Calculated properties

When MoRu$_4$Al$_3$ (110) (Im$\bar{3}$m) is calculated with the study of adsorption in HSE06+D4 (starting from r2SCAN's structures), the adsorption energy ΔE_H calculated with HSE06+D4 is -1.07 eV, the CO adsorption energy (HSE06+D4) is -2.42 eV and the HSE06+D4 adsorption energy difference ΔE_H* − ΔE_CO* is 1.35 eV.
When K$_2$Fe$_4$O$_7$ (10$\bar{1}$0) (P$\bar{3}$1m) is calculated with the study of adsorption in HSE06+D4 (starting from r2SCAN's structures), the adsorption energy ΔE_H calculated with HSE06+D4 is 0.37 eV.
We ran the study of adsorption in HSE06+D4 (starting from r2SCAN's structures) on Hf$_3$GaN (130) (Cmcm) and found that its adsorption energy ΔE_H calculated with HSE06+D4 is -1.50 eV.
We ran the study of adsorption in HSE06+D4 (starting from r2SCAN's structures) on Y$_3$ZnN (101) (Pnma) and found that its adsorption energy ΔE_H calculated with HSE06+D4 is -1.19 eV.
When La$_2$Ir$_2$Ga (010) (Cmce) is calculated with the study of adsorption in HSE06+D4 (starting from r2SCAN's structures), the adsorption energy ΔE_H calculated with HSE06+D4 is -0.52 eV, the adsorption energy ΔE_S calculated with HSE06+D4 is -2.944 eV and the hydrogen adsorption energy minus sulfur adsorption energy using HSE06 with the D4 dispersion correction is 2.42 eV.
We ran the study of adsorption in HSE06+D4 (starting from r2SCAN+rVV10's structures) on TaRuSb (110) (F$\bar{4}$3m) and found that its adsorption energy ΔE_H calculated with HSE06+D4 is -0.80 eV.
We ran the study of adsorption in HSE06+D4 (starting from r2SCAN's structures) on HfTi$_2$C$_3$ (10$\bar{1}$2) (P$\bar{3}$m1) and found that its adsorption energy ΔE_H calculated with HSE06+D4 is -0.87 eV.
We ran the study of adsorption in HSE06+D4 (starting from r2SCAN's structures) on CdAlSbS (001) (I2$_1$2$_1$2$_1$) (slab: large) and found that its adsorption energy ΔE_H calculated with HSE06+D4 is 0.72 eV.
When Rh$_3$ZnAl$_2$ (001) (P4/mmm) is calculated with the study of adsorption in HSE06+D4 (starting from r2SCAN's structures), the adsorption energy ΔE_H calculated with HSE06+D4 is -0.70 eV, the CO adsorption energy (HSE06+D4) is -2.36 eV and the HSE06+D4 adsorption energy difference ΔE_H* − ΔE_CO* is 1.66 eV.
We ran the study of adsorption in HSE06+D4 (starting from r2SCAN's structures) on Mo$_5$B$_6$ (131) (Cmmm) and found that its adsorption energy ΔE_H calculated with HSE06+D4 is -0.47 eV.
We ran the study of adsorption in HSE06+D4 (starting from r2SCAN's structures) on the (100) surface of Sm2W2C3 (C2/m) and found that its adsorption energy ΔE_H calculated with HSE06+D4 is -1.47 eV.
We ran the study of adsorption in HSE06+D4 (starting from r2SCAN's structures) on Nb$_2$S$_3$ (10$\bar{1}$) (P2$_1$/m) and found that its adsorption energy ΔE_H calculated with HSE06+D4 is 0.52 eV.